DD-PBE0 on HSE06 geometries predicts that Al on Hf's site next to La on Hf's site in monoclinic HfO2 in P21/c (charge -1, spin 1/2, about C1 symmetry, nucleus: Hf with 7 O at 2.06 to 2.21 Å, 3.06 Å from the atom with the most spin) (remark: this charge is never the stable one) has a local spin population from Voronoi analysis of -0.005 electrons.
PBEsol on HSE06 geometries predicts that a defect pair of a C-on-Si antisite and O at the C position in 4H-silicon carbide (4H polytype, charge +1, spin 1/2, on the hexagonal site of C and the quasi-cubic site of Si, about Cs symmetry, nucleus: Si with 4 C at 1.87 to 1.91 Å, 2.67 Å from the atom with the most spin, mean of 2 alike) has a local spin population from Voronoi analysis of 0.039 electrons.